First-principles data

Ca4Sn2N [I41/amd] / r²SCAN / field gradient Vzz (Sn) -24.2 ×10²¹ V/m² / field gradient's asymmetry (Sn) 0.10 / field gradient Vzz (N) -0.25 ×10²¹ V/m² / field gradient's asymmetry (N) 0.00 / quadrupole coupling size (N) 0.123 MHz / highest NQR line (N) 0.093 MHz
Pd3Ga2S2 [R-3m] / r²SCAN / mean interband ε2 from 800 to 2500 nm 34
Y2Pd3Au3 [R32, no. 155] / r²SCAN / nearest neighbours (Pd–Au) 2.68 Å / nearest neighbours (Y–Pd) 2.96 Å
Ta4NbGeB2 [I4/mcm, no. 140] / r²SCAN / formation energy -0.66 eV/atom
Zr2Zn16Ga [R3m, no. 160] / r²SCAN / field gradient Vzz (Ga) -7.23 ×10²¹ V/m² / field gradient's asymmetry (Ga) 0.00 / quadrupole coupling size (Ga) 29.9 MHz / highest NQR line (Ga) 14.9 MHz
Rb3IrO4 [I4/mmm, no. 139] / r²SCAN / nearest neighbours (Ir–O) 1.85 Å / nearest neighbours (Rb–O) 2.77 Å
Y2Zn3In [Fmmm, no. 69] / r²SCAN / reflectance (450 nm) 35 % / reflectance (550 nm) 45 % / reflectance (633 nm) 56 % / reflectance (650 nm) 57 %
Ca6Bi2P [P21/c, no. 14] / r²SCAN+rVV10 / magnetisation 0.038 T / spin polarisation at Fermi level 50 %
Zr3Se4 [Cmmm, no. 65] / r²SCAN / states at the Fermi level 0.56 per eV per atom
C11H15CrN2O10 [C2/c, no. 15] / r²SCAN+rVV10 / formation energy -0.71 eV/atom
Sc3CoSi2 [Pnma, no. 62] / r²SCAN / formation energy -0.70 eV/atom
Sc3RhIr2 [P-3m1] / r²SCAN / calculated band gap 0.00 eV
Ni3Zn [I4/mmm, no. 139] / r²SCAN / states at the Fermi level per eV per atom of its element (Ni 3d) 0.88 / states at the Fermi level per eV per atom of its element (Zn 3d) 0.014
ScZnAl2 [Ama2] / r²SCAN / reflectance (450 nm) 54 % / reflectance (550 nm) 58 % / reflectance (633 nm) 60 % / reflectance (650 nm) 59 %
Ba3Al3Si2 [Cmcm, no. 63] / r²SCAN / mean interband ε2 from 800 to 2500 nm 19
La8SiP3Cl4 [R-3m, no. 166] / r²SCAN+rVV10 / reflectance (450 nm) 19 % / reflectance (550 nm) 19 % / reflectance (633 nm) 26 % / reflectance (650 nm) 30 %